Computed values

| Formula | Space group | System | Theory | Remark | Result | lab value |
|---|---|---|---|---|---|---|
| NaRaAl4O6N | P63mc | - | DFT (PBEsol) | - | formation energy per atom -2.66 eV atom⁻¹ | - |
| CuGaI2 | P3m1 | - | HSE06+D3 | - | calculated smallest direct band-gap energy E_g,dir 2.18 eV; theoretical density 5.34 g/cc; formation energy with respect to competing phases 169 meV per atom | - |
| rubidium metaborate | #167 | - | r2SCAN meta-GGA | - | formation energy per atom -2.44 eV atom⁻¹ | formation enthalpy = -971 kJ/mol (298 K) |
| InTiSeBr5 | Pc | - | HSE06 hybrid DFT | - | calculated bandgap energy 2.25 eV | - |
| germanium disulfide(001) slab | #137 | - | r2SCAN+rVV10 | - | IP 5.94 eV | - |
| ThRu2Si2 | I4/mmm | (001) surface | r2SCAN meta-GGA | - | γ_surf 1.65 J/m2 | - |
| WSe2, doped with 10^19 cm⁻³ Nb, grown at 700 °C with anion share 0.7 | - | - | Our DFT code (r2SCAN) | - | log₁₀ of the hole density in cm⁻³ 18.62; acceptor energy level 0.0823 eV; dopant chemical potential relative to saturation -0.772 eV | - |
| hafnium selenite | #205 | - | r2SCAN meta-GGA | - | theoretical density 4.53 g/cc; cohesive energy E_c 4.96 eV atom⁻¹ | - |
| ilmenite sodium bismuthate(0001) slab | #148 | - | HSE06, with the vacuum from r2SCAN+rVV10 | - | E_vac − E_VBM (HSE06) 6.86 eV; EA (HSE06, most stable surface) 4.18 eV | - |
| CaCu5Sb | #129 | - | r2SCAN meta-GGA | - | volume 16.2 A^3/atom | - |
| ψ-Au3In2 | - | - | r2SCAN+rVV10 | - | theoretical density 13.10 g/cc; formation energy with respect to competing phases 17 meV per atom; cohesive energy E_c 3.55 eV atom⁻¹; total DOS at the Fermi energy 0.25 per eV per atom | - |
| AlSbO4 | I41md | (211) surface | r2SCAN+rVV10 | may be polar | γ_surf 2.08 J/m2 | - |
| InO(NO3) | #54 | - | r2SCAN+rVV10 | - | theoretical density 4.95 g/cc; formation energy with respect to competing phases 61 meV per atom; cohesive energy E_c 4.02 eV atom⁻¹ | - |
| GaP–35% GaAs solid solution with 10^19.3 cm⁻³ Zn doping, grown at 1000 °C (anion share 0.45) | - | - | HSE (33% exact exchange) defect energies in mass action | - | log₁₀ of the hole density in cm⁻³ 19.30; dopant chemical potential relative to saturation -0.221 eV | - |
| Ca3Cu2Si2 | #71 | - | r2SCAN meta-GGA | - | theoretical density 3.21 g/cc; formation energy with respect to competing phases 36 meV per atom; cohesive energy E_c 3.73 eV atom⁻¹; total DOS at the Fermi energy 0.48 per eV per atom | - |
| cesium platinide | #194 | - | DFT (PBE) | - | calculated smallest direct band-gap energy E_g,dir 1.76 eV | - |
| CoRhO2(OH)2(101) slab | #6 | no spin | r2SCAN+rVV10 | may be polar | γ_surf 1.84 J/m2 | - |
| H–Si–S–Si(O)–OCH3 surface dimer (ε = −0.5%) | - | - | Quantum ESPRESSO (PBE, equivalent core) | - | O 1s core-level shift 0.28 eV; Si 2p XPS shift of the left-hand atom 0.74 eV | - |
| RbIr2As2 | #139 | - | r2SCAN meta-GGA | - | formation energy per atom -0.55 eV atom⁻¹ | - |
| HfN/HfO2 (2.6 nm)/SiO2 (0.5 nm) with 2 C and 1 N in the oxygen plane, 2 Ga in the contact plane, and 3 C and 1 vacant site(s) in the second plane | - | - | Our DFT code (PBE) | - | threshold voltage -0.0587 V; log10 of the gate leakage current density -4.60 A/cm²; effective metal work function 4.15 eV; work of separation 7.08 J/m2 | - |
| rock-salt lanthanum phosphide | #225 | - | HSE06 hybrid DFT | - | calculated smallest direct band-gap energy E_g,dir 0.49 eV | - |
| Sr2MnFeO6 | #225 | neutral oxygen vacancy | r2SCAN meta-GGA | - | net magnetic moment of the vacancy supercell relative to the pristine supercell 1.89 μ_B | - |
| (111)-oriented germanium with a mixed monolayer (⅓ As, ⅔ CF3) under an applied strain of +0.5% | - | - | DFT (PBEsol) | - | ΔE of the grafting reaction 0.478 eV per site | - |
| tetragonal germanium arsenide | - | - | r2SCAN meta-GGA | - | magnetization M 0.00 Bohr magnetons per atom | - |